formula	symmetry	functional	cell volume per atom [Å³ per atom]
Ba₄Mn₄(P₂NO₆)(P₂O₇)₃	P1	r²SCAN+U	13.3